Computed values

Calculations on orthorhombic Sn3Ir3Ru3In2Mg [Imm2, No. 44] with rMS-RPBEl (remark: doubtful: it includes the strain energy of another functional's geometry) yield a ΔH_mix relative to MgRuIrSn (F-43m) and InRuIrSn (F-43m) of -25.96 meV atom⁻¹.